SiC2 (P42/mmc) was studied in r2SCAN, where its modulus of rigidity (G) equals 37 GPa and its E-modulus equals 101 GPa.
holmium copper oxide (HoCuO3) (Pnma) was studied in r2SCAN+U, where its modulus of rigidity (G) equals 70 GPa and its E-modulus equals 182 GPa.
Within r2SCAN, Mg4Hf3Zr9C3N13 (R3m) is found to have a modulus of rigidity (G) of 183 GPa and an E-modulus of 437 GPa.
Within r2SCAN+U, NaMo2O4 (P-1) is found to have a modulus of rigidity (G) of 40 GPa and an E-modulus of 100 GPa.
ZrTaPt2Zn2 (Pmmn) was studied in r2SCAN, where its modulus of rigidity (G) equals 35 GPa and its E-modulus equals 99 GPa.
Within r2SCAN, titanium palladium antimonide (Ti7Pd9Sb9) (P-4n2) is found to have a modulus of rigidity (G) of 39 GPa and an E-modulus of 105 GPa.
Within r2SCAN+U, Mg2NiO3 (C2/m) is found to have a modulus of rigidity (G) of 126 GPa and an E-modulus of 307 GPa.
Within r2SCAN, the Ga-Al compound GaAl4 (I4/m) is found to have a modulus of rigidity (G) of 30 GPa and an E-modulus of 82 GPa.
Te2SO7 (Pmn21) was studied in r2SCAN, where its modulus of rigidity (G) equals 19 GPa and its E-modulus equals 48 GPa.
barium copper oxide (Ba4Cu3O7) (Cmmm) was studied in r2SCAN+U, where its modulus of rigidity (G) equals 38 GPa and its E-modulus equals 100 GPa.
Within r2SCAN, Sr2La4Bi3O4Te (P4/mmm) is found to have a modulus of rigidity (G) of 22 GPa and an E-modulus of 58 GPa.
AgCu3O2 (R-3m) was studied in r2SCAN+U, where its modulus of rigidity (G) equals 9 GPa and its E-modulus equals 25 GPa.
Within r2SCAN, yttrium indium gallium oxide (YIn2Ga3O9) (P63cm) is found to have a modulus of rigidity (G) of 78 GPa and an E-modulus of 205 GPa.
scandium palladium silicide (Sc2PdSi3) (P63/mmc) was studied in r2SCAN, where its modulus of rigidity (G) equals 65 GPa and its E-modulus equals 165 GPa.
lanthanum rhodium arsenide (LaRhAs) (I41md) was studied in r2SCAN, where its modulus of rigidity (G) equals 32 GPa and its E-modulus equals 88 GPa.
Within r2SCAN+rVV10, NaMgPdAgSb2 (Pmm2) is found to have a modulus of rigidity (G) of 26 GPa and an E-modulus of 68 GPa.
ZrN (P63/mmc) was studied in PBEsol, where its modulus of rigidity (G) equals 175 GPa and its E-modulus equals 431 GPa. Experimentally, ZrN (cubic rocksalt, Fm-3m) has a shear modulus of 157 GPa. Experimentally, ZrN (fcc, Fm-3m) has a Young's modulus of 510 GPa.
titanium tungsten oxide (Ti3WO) (P4/mmm) was studied in r2SCAN, where its modulus of rigidity (G) equals 79 GPa and its E-modulus equals 206 GPa.
Within r2SCAN+U, Lu7BiMo4O24 (P1) is found to have a modulus of rigidity (G) of 53 GPa and an E-modulus of 139 GPa.
Within r2SCAN, scandium zirconium titanium nitride (Sc2ZrTiN4) (R-3m) is found to have a modulus of rigidity (G) of 179 GPa and an E-modulus of 430 GPa.
Within r2SCAN, cadmium iridium selenide (CdIr2Se4) (Fd-3m) is found to have a modulus of rigidity (G) of 37 GPa and an E-modulus of 98.8 GPa.
Within r2SCAN, CaAs2O6 (C2/c) is found to have a modulus of rigidity (G) of 23 GPa and an E-modulus of 59 GPa.
vanadium aluminum carbide (V12Al3C8) (P63/mcm) was studied in r2SCAN, where its modulus of rigidity (G) equals 159 GPa and its E-modulus equals 382 GPa.
gold scandium sulfide (AuScS2) (R-3m) was studied in r2SCAN, where its modulus of rigidity (G) equals 19 GPa and its E-modulus equals 51 GPa.
Within r2SCAN, ZnAl4ON4 (R3m) is found to have a modulus of rigidity (G) of 100 GPa and an E-modulus of 256 GPa.
Within r2SCAN+rVV10, Ag2InAlTe4 (I-4) is found to have a modulus of rigidity (G) of 15 GPa and an E-modulus of 41 GPa.
the Li-Pd-Ga compound LiPdGa2 (Fm-3m) was studied in r2SCAN, where its modulus of rigidity (G) equals 33 GPa and its E-modulus equals 90 GPa.
ZnAlPSe (R3m) was studied in r2SCAN+rVV10, where its modulus of rigidity (G) equals 41 GPa and its E-modulus equals 104 GPa.
Within r2SCAN, scandium hafnium nitride (Sc2Hf5N8) (I4/mmm) is found to have a modulus of rigidity (G) of 176 GPa and an E-modulus of 421 GPa.
yttrium scandium nitride (YSc2N3) (P-3m1) was studied in r2SCAN, where its modulus of rigidity (G) equals 147 GPa and its E-modulus equals 353 GPa.
barium magnesium platinum oxide (BaMgPt2O6) (P63/mcm) was studied in r2SCAN, where its modulus of rigidity (G) equals 35 GPa and its E-modulus equals 93 GPa.
HfIr2 (Fm-3m) was studied in r2SCAN, where its modulus of rigidity (G) equals 26.9 GPa and its E-modulus equals 77 GPa.